Computed values

crystal, symmetry, system, theory, remark, isotropic ²⁷Al hyperfine coupling a [MHz], axial ²⁷Al hyperfine coupling b (A∥ = a + 2b) [MHz]
α-Al₂O₃, -, "N–C defect pair (N_O–C_Al), charge -1, spin 1/2, about C1 symmetry, nucleus: Al with 5 O at 1.76 to 2.08 Å and 1 N at 1.99 Å, 2.96 Å from the atom with the most spin", r2SCAN on HSE06 geometries, this charge is never the stable one; the isotropic part lacks core polarization, 68.7, 3.79
wurtzite AlN, P6₃mc, "vacancy–O defect pair (Vac_Al–O_N), charge 0, spin 1, about Cs symmetry, nucleus: Al with 4 N at 1.83 to 1.92 Å, 4.54 Å from the atom with the most spin", PBEsol on HSE06 geometries, the isotropic part lacks core polarization, -5.81, 0.57